{"formula": "Mo(110) (clean surface)", "case": "MoO2Cl2 adsorbed on a full inhibitor layer of N,N-dimethylaniline (bound by PhNMe2 → C8H10N* + ½ H2; 2.0 per nm²), less one molecule per cell,, 1.54 nm² cell", "xc": "r2SCAN+rVV10", "shortest distance from the molecule's O to the surface's Mo [Å]": 2.11, "shortest distance from the molecule's Mo to the surface's Mo [Å]": 2.61, "height of the precursor's Mo above the undisturbed layer's top heavy atom [Å]": -1.0, "net Bader charge of the adsorbed molecule [e]": -1.95}